DFT-LDA gives BaSrCdPBi (1 0 0) (Cmc2₁) (9.2 Å thick film) an ionization energy of 3.60 eV. hybrid DFT (HSE06) predicts that magnesium metavanadate (C2/c) has a computed largest gap near EF of 4.443 eV and a computed HOMO-LUMO gap of 4.443 eV. DFT (PBEsol) gives TiNbVSn (1 1 0) (F4̄3m) (4.5 Å thick film) a WF of 4.28 eV. r2SCAN+D3(BJ) gives a neutral O vacancy (VO) (4-fold site) in BiRu₃O₆ (R3) (calculated in a cell of 30 atoms) a D(E) averaged from about 0.4 eV below to about 0.4 eV above EF of 0.617 states/eV per atom. SevenNet-l3i5+D3(BJ) (machine-learned potential) gives a nanosheet of ScBi₄SbTe₉ (Cm) (2-layer) a cleavage energy of 0.44 J m⁻². DFT (r2SCAN) predicts that neutral interstitial Ba (Baᵢ) in Ba₃Cr₂S₆ (R3̄c) (calculated in a cell of 44 atoms) (remark: not the ground state) has a computed largest gap near EF of 0.667 eV and a computed HOMO-LUMO gap of 0.667 eV. DFT (PBEsol) gives Au₅In (R32) a formation energy of -0.09 eV/atom. DFT (PBEsol) gives NiSbO₄ (I4₁md) a formation energy of -1.15 eV/atom. HISS gives CaBiO₃ (0 1 0) (P2₁/c) (6.0 Å thick film) an ionization energy of 6.62 eV. hybrid DFT (HSE06) predicts that silver monochloride (112̄0) (R3m) (6.3 Å thick film) has a conduction band minimum below the vacuum level of 4.09 eV. As measured, AgCl (Fm-3m) has an electron affinity of 3 eV. HSEsol predicts that Ca₃Ga₄Al₂ (0 1 0) (C2/m) (4.4 Å thick film) has a D(E) averaged from about 0.2 eV below to about 0.2 eV above EF of 0.548 states/eV per atom. DFT (PBEsol) predicts that a (010)-oriented film of scandium orthoaluminate (around 8 Å in thickness, indices relative to the ordered structure's axes, outermost Sc exchanged for Ga) has an average nearest-neighbour interatomic distance of 1.806 Å, a thickness excluding van der Waals radii of 6.511 Å and a separation between a replacement atom and the closest atom in the rest of the thin film of 1.863 Å. vdW-DF-cx gives a neutral Zn antisite on the N site (ZnN) (next to 4 Li, 3 Mg and 1 Zn) in Li₂MgZnN₂ (R3m) (calculated in a cell of 24 atoms) a computed HOMO-LUMO gap of 0.000 eV. r2SCAN-L predicts that a neutral Cu antisite on the Au site (CuAu) in ZrAuCu₄ (F4̄3m) (calculated in a cell of 24 atoms) has a D(E) averaged from about 0.4 eV below to about 0.4 eV above EF of 0.448 states/eV per atom. r2SCAN+rVV10 predicts that substitutional Sc on the Zr site (ScZr) in ZrTiTe₄ (P2/m) (1 out of 4) has a substitution energy E_sub of -0.40 eV. rev-vdW-DF2 predicts that Hf₃TaNb₂C₆ (0 1 0) (C2/m) (14.4 Å thick film) has a D(E) averaged from about 0.2 eV below to about 0.2 eV above EF of 0.315 states/eV per atom. hybrid DFT (HSE06) predicts that SnGe₆Si₉ (Pm) has a computed largest gap near EF of 0.582 eV and a computed HOMO-LUMO gap of 0.582 eV. DFT (PBEsol) gives RbAuS₂ (1 0 0) (Cmcm) (11.4 Å thick film) an ionization energy of 4.32 eV. DFT (r2SCAN) predicts that a neutral Se vacancy (VSe) (site 1 of 3) in Pb₅SnSe₃Te₃ (Cm) (pure-element reservoirs, 36-atom supercell) has a formation enthalpy of 2.58 eV. DFT (PBEsol) predicts that Al substituting for In in Sr3Ag9In2 (C2/m) (1 in 4) has a substitution energy E_sub of 0.23 eV. vdW-DF3-opt2 predicts that the (100) surface of Zr2MoGe2 (P4/mbm) (13.6 Å film) has a computed band gap Eg of 0.00 eV. DFT (PBEsol) predicts that ZrTiMoPd (F4̄3m) has a computed band gap Eg of 0.00 eV. MACE-MPA-0 (machine-learned potential) predicts that a neutral Zn vacancy (VZn) (next to 4 Rh and 8 Zn) in RhCu₂Zn₅ (C2/m) (pure-element reservoirs, 32-atom supercell) has a formation enthalpy of 0.88 eV. DFT (PBEsol) predicts that a neutral Zn vacancy (VZn) in LaAg₂Zn (R3̄m) (calculated in a cell of 32 atoms) has a D(E) averaged from about 0.4 eV below to about 0.4 eV above EF of 0.655 states/eV per atom. r2SCANh predicts that Cd₄ZnSeTe₄ (I4̄m2) has a computed largest gap near EF of 1.583 eV and a computed HOMO-LUMO gap of 1.583 eV. HISS gives SrNi₃Ge₂ (101̄0) (P6₃/mmc) (6.9 Å thick film) a D(E) averaged from about 0.2 eV below to about 0.2 eV above EF of 0.491 states/eV per atom. DFT-LDA predicts that Sc₄SiGeO₁₀ (I4̄m2) (remark: doubtful: it includes the strain energy of another functional's geometry) has a formation energy of -3.34 eV/atom. r2SCAN+D3(BJ) gives substitutional Ca on the Nb site (CaNb) in 2H-niobium(IV) selenide (1 out of 8) (remark: doubtful: the cells may differ in a second way, such as a distortion that only some of them made, so their differences needn't come from the stated change) a D(E) averaged from about 0.4 eV below to about 0.4 eV above EF of 0.595 states/eV per atom. DFT (PBEsol) predicts that a (110) film of MnCoPtGa (about 8 Å thick, with Ni for the outermost Co) has a WF of 4.80 eV. DFT (PBEsol) predicts that Ir₂Co₃ (I4/mmm) has an atomic volume of 12.0 Å^3/atom. r2SCAN+D3(BJ) gives a nanosheet of Zr₃TaS₈ (R3̄m) (3-layer) a WF of 5.35 eV. optPBE-vdW gives SrCuMnTe3 (P21/m) a magnetic moment per atom of 0.69 μB per atom.